Computed values

According to RPBE ΔSCF on r2SCAN+rVV10 geometries, a surface Ta atom (bonded to 5 N, and to N of the adsorbate; 0.6 Å below the adsorbate-free surface's top heavy atom) beside intact adsorbed SiMe3(NHSiMe3) on bare cubic TaN(100), distorted (coverage 0.65 per nm²) (remark: its lab check passed, but had no case like this; the thin slab distorts; the surface is metastable, as it has a lower form; the slab is probably too thin, so it may be 0.4 eV off; at best metastable, as a reacted form is lower) has a Ta 4f7/2 chemical shift referenced to the substrate's own Ta 4f7/2 line of -0.01 eV.